{"formula": "AuSnBi", "sg": "F-43m", "xc": "r2SCAN meta-GGA", "mass density [g cm⁻³]": 10.68, "energy relative to the most stable decomposition products [meV per atom]": 107, "cohesive energy (E_coh) [eV per atom]": 2.97, "total density of states (TDOS) at EF [per eV per atom]": 0.39}
{"formula": "K2NiP", "sg": "P-6m2, #187", "xc": "r2SCAN+rVV10", "mass density [g cm⁻³]": 2.52, "energy relative to the most stable decomposition products [meV per atom]": 60, "cohesive energy (E_coh) [eV per atom]": 2.91, "total density of states (TDOS) at EF [per eV per atom]": 0.32}
{"formula": "GeSF2", "sg": "Cmc21", "xc": "r2SCAN+D4", "mass density [g cm⁻³]": 2.96, "energy relative to the most stable decomposition products [meV per atom]": 24}
{"formula": "LaTe", "sg": "P63/mmc", "lab value": "LaTe (cubic, Fm-3m): density 6.68 g/cm³ (theoretical density)", "xc": "r2SCAN+rVV10", "mass density [g cm⁻³]": 6.42, "energy relative to the most stable decomposition products [meV per atom]": 84, "cohesive energy (E_coh) [eV per atom]": 5.12, "total density of states (TDOS) at EF [per eV per atom]": 0.63}
{"formula": "SrHf3P4", "sg": "R-3m", "xc": "r2SCAN meta-GGA", "mass density [g cm⁻³]": 7.73, "energy relative to the most stable decomposition products [meV per atom]": 30, "cohesive energy (E_coh) [eV per atom]": 5.69, "total density of states (TDOS) at EF [per eV per atom]": 0.26}
{"formula": "Nb4CoGe", "sg": "I422", "xc": "r2SCAN meta-GGA", "mass density [g cm⁻³]": 8.54, "cohesive energy (E_coh) [eV per atom]": 6.01, "total density of states (TDOS) at EF [per eV per atom]": 0.933}
{"formula": "Ba2TmTaO6", "sg": "I4/m", "xc": "r2SCAN meta-GGA", "mass density [g cm⁻³]": 8.08}
{"formula": "Pb2InCl5", "sg": "I4/mcm, #140", "xc": "r2SCAN+rVV10", "mass density [g cm⁻³]": 5.45, "energy relative to the most stable decomposition products [meV per atom]": 20, "cohesive energy (E_coh) [eV per atom]": 3.26}
{"formula": "Sr3Mg5Hg6Te2", "sg": "R-3m, #166", "xc": "r2SCAN+rVV10", "mass density [g cm⁻³]": 7.26, "energy relative to the most stable decomposition products [meV per atom]": 21, "cohesive energy (E_coh) [eV per atom]": 2.25, "total density of states (TDOS) at EF [per eV per atom]": 0.23}
{"formula": "RbCaRhH6", "sg": "F-43m, #216", "xc": "r2SCAN meta-GGA", "mass density [g cm⁻³]": 3.38, "energy relative to the most stable decomposition products [meV per atom]": 42, "cohesive energy (E_coh) [eV per atom]": 2.95}
{"formula": "SrSn2As2", "sg": "P-3m1, #164", "xc": "r2SCAN+rVV10", "mass density [g cm⁻³]": 5.41, "energy relative to the most stable decomposition products [meV per atom]": 48, "cohesive energy (E_coh) [eV per atom]": 3.61}
{"formula": "Ca3GaN3", "sg": "Imm2, #44", "xc": "r2SCAN meta-GGA", "mass density [g cm⁻³]": 3.36, "cohesive energy (E_coh) [eV per atom]": 4.29}
{"formula": "Cs2CuAuS3", "sg": "Pmma", "xc": "r2SCAN meta-GGA", "mass density [g cm⁻³]": 3.94, "cohesive energy (E_coh) [eV per atom]": 3.26}
{"formula": "Al2C", "sg": "Fm-3m, #225", "xc": "r2SCAN meta-GGA", "mass density [g cm⁻³]": 2.85, "cohesive energy (E_coh) [eV per atom]": 3.98, "total density of states (TDOS) at EF [per eV per atom]": 0.384}
{"formula": "KAcSn2O6", "sg": "R32, #155", "xc": "r2SCAN meta-GGA", "mass density [g cm⁻³]": 7.34, "energy relative to the most stable decomposition products [meV per atom]": -2, "cohesive energy (E_coh) [eV per atom]": 5.15}
{"formula": "vacancy-ordered double perovskite cesium hexabromoplatinate(IV)", "sg": "Fm-3m, #225", "xc": "r2SCAN+rVV10", "mass density [g cm⁻³]": 5.26, "energy relative to the most stable decomposition products [meV per atom]": -143, "cohesive energy (E_coh) [eV per atom]": 3.08}